{"formula": "a-SiO2 slab with 4.1 surface OH per nm²", "case": "trimethylaluminium adsorbed on a full inhibitor layer of acetic acid (bound by AcOH + OH* → C2H3O2* + H2O; 3.4 per nm²), less one molecule per cell,, 1.45 nm² cell", "xc": "transition-state theory on rev-vdW-DF2//r2SCAN+rVV10", "remark": "not checked against measurements; one patch of a glass that a learned potential made; the slab has a lower form; with estimated vibrations", "molecular desorption activation energy from the local Arrhenius slope at 250 °C [eV]": 0.93, "lg(k_des/s⁻¹), molecular desorption, T = 150 °C": 7.5, "lg(k_des/s⁻¹), molecular desorption, T = 250 °C": 9.6, "lg(k_des/s⁻¹), molecular desorption, T = 350 °C": 11.0}